We ran PBEsol on tetragonal FLaTe in #129 and found that its mean electron mass is 0.40 electron masses.
When monoclinic O7Sr2V2 in #12 is calculated with PBEsol (remark: doubtful), the mean electron mass is 2.09 electron masses.